acetic acid adsorbed on diamond(111), with one H on each top C atom (molecular adsorption, coverage 1.14 nm⁻²) was studied in r2SCAN+rVV10, where its sum of the net atomic Bader charges over the adsorbate equals -0.02 e and its adsorption-induced change in vacuum level, ΔE$_{vac}$ equals -0.14 eV. Within rev-vdW-DF2, atomic hydrogen adsorbed on rhodium (111) with iodine preadsorbed at 5.0 atoms/nm² (surface cell area 1.01 nm²) is found to have a Bader net charge Q$_{ads}$ of -0.14 e, a work function change upon adsorption, ΔΦ of 0.01 eV and a highest adsorbate normal-mode frequency (harmonic approximation) of 1207 cm^-1. N$_{2}$O on Ir(111) with 1.9 hfac nm⁻² preadsorbed (1.61 nm² cell, hfac: hexafluoroacetylacetonate) was studied in rev-vdW-DF2, where its Bader net charge Q$_{ads}$ equals -0.64 e, its work function change upon adsorption, ΔΦ equals 0.08 eV and its highest adsorbate normal-mode frequency (harmonic approximation) equals 1532 cm^-1. GaN(10-10) with one NH$_{2}$ on each top Ga and one H on each top N, with adsorbed SiH$_{2}$Cl$_{2}$ (molecular adsorption, coverage 1.01 nm⁻²) was studied in r2SCAN+rVV10, where its sum of the net atomic Bader charges over the adsorbate equals -0.02 e and its adsorption-induced change in vacuum level, ΔE$_{vac}$ equals 1.40 eV. MoOCl4 adsorbed on Si-terminated tetragonal MoSi2(112) precovered with 3.2 N(CH3)2 per nm² (1.24 nm² cell) was studied in rev-vdW-DF2, where its Bader net charge Q$_{ads}$ equals -1.85 e, its work function change upon adsorption, ΔΦ equals 1.06 eV and its highest adsorbate normal-mode frequency (harmonic approximation) equals 603 cm^-1. CH$_{3}$N(CH)CH$_{2}$ on the Al/Ru-terminated (110) surface of RuAl was studied in rev-vdW-DF2, where its Bader net charge Q$_{ads}$ equals -0.24 e, its ΔWF on adsorption, 1.01 nm² per adsorbate equals -0.99 eV and its highest adsorbate normal-mode frequency (harmonic approximation) equals 3039 cm^-1. atomic H adsorbed on Al/Co-terminated CoAl(110) precovered with 3.3 CH$_{2}$CHCH$_{2}$ per nm² (surface cell area 0.91 nm²) was studied in rev-vdW-DF2, where its Bader net charge Q$_{ads}$ equals -0.44 e, its work function change upon adsorption, ΔΦ equals -0.08 eV and its highest adsorbate normal-mode frequency (harmonic approximation) equals 1153 cm^-1. Within rev-vdW-DF2, atomic Cl adsorbed on Al/Rh-terminated RhAl(110) precovered with 4.9 I per nm² (1.01 nm² cell) is found to have a Bader net charge Q$_{ads}$ of -0.69 e, a work function change upon adsorption, ΔΦ of 0.16 eV and a highest adsorbate normal-mode frequency (harmonic approximation) of 236 cm^-1. AlI$_{3}$ on Al-terminated Al$_{3}$Ta(110) with 8.6 preadsorbed CH$_{3}$O per nm² (surface cell area 1.4 nm²) was studied in rev-vdW-DF2 (remark: an adsorbed state may be short-lived; the layer has a lower arrangement that the search missed), where its Bader net charge Q$_{ads}$ equals -0.10 e, its work function change upon adsorption, ΔΦ equals 0.82 eV and its highest adsorbate normal-mode frequency (harmonic approximation) equals 378 cm^-1. SiMe3(NMe2) adsorbed on bare monoclinic ZrO2(001) (molecular adsorption, coverage 0.93 nm⁻²) was studied in r2SCAN+rVV10 (remark: the surface is metastable, as it has a lower form; a bond of the surface opens), where its sum of the net atomic Bader charges over the adsorbate equals 0.06 e and its adsorption-induced change in vacuum level, ΔE$_{vac}$ equals -1.02 eV. Within rev-vdW-DF2, NbF5 adsorbed on Si-terminated NbSi2(10-12) precovered with 5.2 I per nm² (1.53 nm² cell) is found to have a Bader net charge Q$_{ads}$ of -0.23 e, a work function change upon adsorption, ΔΦ of 0.44 eV and a highest adsorbate normal-mode frequency (harmonic approximation) of 673 cm^-1. SiH$_{3}$SiH$_{2}$ on Si-terminated TaSi$_{2}$(10-12) with 17.7 Ta atoms per nm² preadsorbed (surface cell area 1.53 nm²) was studied in rev-vdW-DF2 (remark: the surface itself rearranges; a bond is so stretched that an adsorbate may be little more than its pieces; the layer has a lower arrangement that the search missed), where its Bader net charge Q$_{ads}$ equals -1.56 e, its work function change upon adsorption, ΔΦ equals 0.09 eV and its highest adsorbate normal-mode frequency (harmonic approximation) equals 2070 cm^-1.